Simulation summary

DFT-HSE06 run on rhombohedral Ba2MgAu in R3m (remark: doubtful: it includes the strain energy of another functional's geometry) finished: ΔE_f = -0.39 eV atom⁻¹
HSEsol run on monoclinic Au2Cu3InSn6 in Cm, v(Sn)[0] center (next to 2 Au, 3 Cu, 1 In and 3 Sn), supercell size: 36 atoms finished: DOS within ~0.4 eV of E_F = 0.324 states/eV per atom
PBEsol+DMFT run on orthorhombic Pd3Bi in Pmma finished: largest screened d-shell local moment in the paramagnetic phase = 0.019 μ_B, largest instantaneous d-electron local moment = 0.652 μ_B
DFT-r2SCAN run on hexagonal LaPdPb in P-62m finished: calculated energy band gap = 0.00 eV
SOGGA run on In3SbSe2 in I4/mmm, neutral Se interstitial, 30-atom cell, from the pure elements (remark: doubtful: it includes the strain energy of another functional's geometry) finished: E_f = 0.99 eV
HISS run on TiPt5P in P4/mmm, neutral Ti vacancy, 28-atom cell (remark: doubtful) finished: DOS within ~0.4 eV of E_F = 0.192 states/eV per atom
PBEsol+D3(BJ) run on hexagonal Mg2Ga in P63/mmc, (10-11) slab, 10.6 Å slab finished: workfunction = 3.88 eV
WC run on tetragonal YScNb2Ge2 in P4mm, H(i)[0] center, supercell size: 24 atoms finished: DOS within ~0.4 eV of E_F = 0.699 states/eV per atom
rMS-RPBEl run on CuAu-ordered CuInS2 in P-4m2, Hf substituting for In, 1 in 8 finished: calculated largest eigenvalue gap in the neighborhood of the Fermi level = 0.420 eV, calculated energy gap between occupied and unoccupied states = 0.000 eV; vs measured: undoped CuInS2 (chalcopyrite, I-42d): band gap = 1.55 eV (direct)
SCAN run on hexagonal Zr6IrBiSb in P-6 finished: DOS within ~0.4 eV of E_F = 0.785 states/eV per atom
vdW-DF2 run on SrNiSi2, slab cut parallel to the (11-20) plane, ≈10-Å-thick layer with the outermost Ni substituted by Pd, indices in the ordered crystal's lattice basis (remark: doubtful) finished: DOS within ~0.2 eV of E_F = 0.386 states/eV per atom
DFT-r2SCAN run on orthorhombic HgP2 in Pna21, (100) slab, 4.9 Å slab finished: specific surface energy = 0.39 J m⁻²